Simulation summary

amorphous Sn51In49 oxide | DFT (r2SCAN) (remark: a learned potential made the glass) | dielectric constant κ (static) 15.084
glassy TeSe | r²SCAN+rVV10 (remark: a learned potential made the glass; this method failed its lab check; its conductivities tend to be low) | Allen–Feldman thermal conductivity κ$_{AF}$ at T = 600 K 0.143 W/mK
melt-quenched amorphous aluminum-yttrium-nickel (75 at.% Al, 13.3 at.% Y and 11.7 at.% Ni) | DFT (r2SCAN) (remark: a learned potential made the glass; this method failed its lab check) | thermal conductivity at 600 K 13.1 W/mK
glassy (Hf$_{0.83}$Si$_{0.17}$)O$_2$ | r²SCAN+rVV10 (remark: a learned potential made the glass) | high-frequency dielectric constant 4.06 | static dielectric constant κ 16.9
glassy germanium-tellurium (38 at.% Ge and 62 at.% Te) | hybrid DFT (HSE06) (remark: a learned potential made the glass) | calculated E$_g$ (without band tails) 1.163 eV
glassy germanium-silicon-selenium (43 at.% Ge, 24 at.% Si and 33 at.% Se) | r²SCAN+rVV10 (remark: a learned potential made the glass) | specific mass 4.32 g cm⁻³
glassy SrTiO$_3$, niobium substituting for titanium, site-averaged | hybrid DFT (HSE06) (remark: this method failed its lab check; a learned potential made the glass; the carrier often lies away from the defect) | (−/0) charge transition level above the VBM 4.07 eV | (−/0) charge transition level below the CBM 0.73 eV | (−/+) charge transition level above the VBM 4.02 eV | (−/+) charge transition level below the CBM 0.78 eV
amorphous Ta52Lu29Al19 oxide | r²SCAN+rVV10 (remark: a learned potential made the glass) | gravimetric density 7.502 g cm⁻³ | modulus of elasticity 101.703 GPa | average cation coordination number 5.663 | mean bond length 2.036 Å | formation energy relative to the pure elements -3.258 eV atom⁻¹
amorphous Si oxynitride with 27% N | r²SCAN+rVV10 (remark: a learned potential made the glass; this method failed its lab check; its conductivities tend to be low) | Allen–Feldman thermal conductivity κ$_{AF}$ at T = 100 K 0.442 W/mK | Allen–Feldman thermal conductivity κ$_{AF}$ at T = 150 K 0.661 W/mK | Allen–Feldman thermal conductivity κ$_{AF}$ at T = 200 K 0.821 W/mK | Allen–Feldman thermal conductivity κ$_{AF}$ at T = 250 K 0.941 W/mK | Allen–Feldman thermal conductivity κ$_{AF}$ at T = 400 K 1.16 W/mK | Allen–Feldman thermal conductivity κ$_{AF}$ at T = 500 K 1.24 W/mK
glassy La$_2$Hf$_2$O$_7$, silicon substituting for hafnium, site-averaged | hybrid DFT (HSE06) (remark: this method missed its lab check; a learned potential made the glass; only 3 of 6 sites gave a value) | vertical level position in the gap measured from E$_V$, charge change +1 to 0 2.75 eV | E$_C$ − E$_t$, vertical transition +1 → 0 2.58 eV
glassy Ti$_{14}$Te$_{19.3}$O$_{66.7}$ | DFT (r2SCAN) (remark: a learned potential made the glass) | dielectric constant κ (static) 23.079
glassy germanium-arsenic-selenium (34 at.% Ge, 29 at.% As and 37 at.% Se) | r²SCAN+rVV10 (remark: a learned potential made the glass) | specific heat capacity in the harmonic approximation at 100 K 0.222 J/(g K) | specific heat capacity in the harmonic approximation at 150 K 0.270 J/(g K) | specific heat capacity in the harmonic approximation at 200 K 0.293 J/(g K) | specific heat capacity in the harmonic approximation at 250 K 0.305 J/(g K) | specific heat capacity in the harmonic approximation at 300 K 0.312 J/(g K) | specific heat capacity in the harmonic approximation at 400 K 0.320 J/(g K)